Calculated properties

r²SCAN run on CuAu2SbSe4 (No. 82) (remark: doubtful: the cell and its end members may not have kept one structure) finished: energy of mixing from Cu3SbSe4 and Au3SbSe4 in the I-42m structure = 0.182 meV/atom
LDA run on Cu2AuSbSe4 (I-42m) (remark: doubtful: it includes the strain energy of another functional's geometry) finished: energy of mixing from Cu3SbSe4 and Au3SbSe4 in the I-42m structure = 4.069 meV/atom